DFT results

PET-OMAD-S (machine-learned potential) run on K3Cl2Br in I4/mmm, +2% uniaxial deformation along [110] (remark: without LO-TO splitting) finished: ω_max(Γ) = 144 cm^-1
GGA-PBEsol run on Cd4HgSe5 in I-4m2 (remark: without LO-TO splitting) finished: ω_max(Γ) = 194 cm^-1
GGA-PBEsol run on rock-salt ZrN in Fm-3m (remark: without LO-TO splitting) finished: ω_max(Γ) = 500 cm^-1
r²SCAN run on ScLuAl2O6 in P-3m1 (remark: without LO-TO splitting) finished: ω_max(Γ) = 824 cm^-1